DFT (r2SCAN) run on orthorhombic ordered LiInTa₀.₅Nb₁.₅N₄ (C222) (remark: doubtful: it includes the strain energy of another functional's geometry) finished: enthalpy of mixing ΔH_mix from the I4̄m2 end members LiInTa₂N₄ and LiInNb₂N₄ = -14.49 meV atom⁻¹